We ran one-shot HSE06 on r²SCAN+rVV10 orbitals and geometries on a free-standing (100) film of 6 cation layers cut from polar orthorhombic (Pca21) HfO2 (polar axis c, at -3% biaxial strain, bare) (remark: not checked against measurements; the k-mesh can miss a band edge) and found that its IP (average of both sides) is 8.74 eV, its electron affinity referenced to the mean vacuum level of the two surfaces is 3.06 eV and its calculated band gap (counting any surface states) is 5.7 eV. We ran HSE06 on r²SCAN+rVV10 geometries on a free-standing (001) film of 8 cation layers cut from polar orthorhombic (Pca21) ZrO2 (polar axis c, with 1 × (OH⁻ added on the positive face and H⁺ added on the negative face) per 27 Å² cell) (remark: this method missed its lab check; sensitive to the arrangement of H; the k-mesh can miss a band edge) and found that its ionisation energy I from bulk E_v at the surface with positive bound charge is 7.59 eV and its ionization energy from the bulk VBM at the negative polar surface is 7.36 eV. When an M-phase (P21/c) Hf0.5Zr0.5O2 (011) film with 8 layers of metal ions and vacuum on both sides (Hf and Zr in alternate planes, at -1.5% biaxial strain, bare) is calculated with r²SCAN+rVV10 (remark: not checked against measurements; the k-mesh can miss a band edge), the ionization energy (IE) on the side with the higher vacuum energy is 7.10 eV, the ionization potential (IP) at the face with the lower vacuum level is 6.97 eV, the E_vac − E_CBM at the surface with the higher vacuum level is 2.81 eV, the electron affinity χ at the face with the lower vacuum level is 2.69 eV and the calculated band gap (counting any surface states) is 4.3 eV.